Crystal; Symmetry; System; Method; Calculated electronic band gap [eV]
Mn2LuGe2; I4/mmm; -; vdW-DF2; 0.0
Zr2PbBaO6; Amm2; -; WC; 3.3
CdBaAsF; P4/nmm; -; MN15-L; 1.3
PtLiRbF6; P312; -; DFT-PBEsol; 2.8
HgAg2SiS4; Pmn2_1; -4.5% biaxial strain parallel to (001); PBE0; 2.4
Al5CoNi4; P4/mmm; -; DFT-HSE06; 0.0
Na6Si2O7 (hexasodium disilicate); P2/c; +2% biaxial strain in (001), no Poisson relaxation; DD-r2SCANH; 7.3
InLu3C; Pm-3m; -0.8% biaxial strain parallel to (110); BLYP; 0.0
Cd4BeSe3Te2; Imm2; -; DFT-PBEsol; 0.5
Mo7Ta; P4/mmm; -2.4% axial strain along [110] at fixed cross-section; DFT (LDA); 0.0
CdInCsCl6; P312; in the CsGaCdCl6 lattice; GW (G0W0@r2SCAN); 6.5
C6H8B2O4; P-1; -; DFT (LDA); 3.3